Calculated properties

orthorhombic Si2N2O (disilicon dinitride oxide) (#36), -2.4% (001) biaxial strain, out-of-plane dimension fixed
functional: HSE06
theoretical smallest direct gap: 6.980 eV